DFT results

bare Mo(110), N atom (bonded to 2 C and Hf, and to Mo of the surface; one of 3 alike) of intact adsorbed Hf(NEtMe)4, coverage 0.65 per nm² by r2SCAN ΔSCF on r2SCAN+rVV10 geometries (remark: its lab check passed, but had no case like this) -> N 1s core-level binding energy (CLBE, Fermi-level reference, aligned to one measured peak) 398.65 eV
hydroxylated monoclinic HfO2(-111), with 2.3 terminal OH and 2.3 bridging OH per nm², band of the bend of OH bonded to two Hf (the higher in wavenumber of 2 such; 2 modes per cell) at the reacting site before the step O-H* + SiH3(NSi2H6) → O-SiH3* + disilazane, 1.3 nm² cell by rev-vdW-DF2 (remark: not checked against measurements) -> infrared intensity I⊥ (per cell, field perpendicular to the surface plane) 1.4 km/mol